Calculations on a (10-11) slab of Zn2CaAs2 in P-3m1 (6.4 Å thin film) with HSE06@PBE yield an ionization potential of 5.16 eV.